MgZn3Se4 (Pm), on the lattice of MgZn3S4 by DSH => calculated energy gap 4.00 eV
BeMg2Zn2Te5 (#160) by DSH => calculated energy gap 3.17 eV
BiTeBr (P21/m) by vdW-DF3-opt2 => calculated energy gap 1.19 eV [measured: BiTeBr (P3m1): band gap = 0.47 eV (295 K, indirect, absorption edge)]
NbCo4Al (#216), -1.5% uniaxial strain along [001] by HSE06 => calculated energy gap 0.00 eV
Ba2MgSe2Cl2 (#139), on the lattice of Ba2MgS2Cl2 by HSE06 => calculated energy gap 2.65 eV
Ag2HgSnS4 (I-42m), +1% uniaxial strain along [001], other dimensions held by HSE06 => calculated energy gap 1.01 eV [measured: unstrained Ag2HgSnS4 (wurtzite-stannite, Pmn21): band gap = 1.32 eV]
Gd3ScO (#221) by HSE06 (remark: not the ground state) => calculated energy gap 0.00 eV
AlBP2 (Pmn21), +0.8% uniaxial strain along [001] by GW (G0W0@r²SCAN) => calculated energy gap 1.49 eV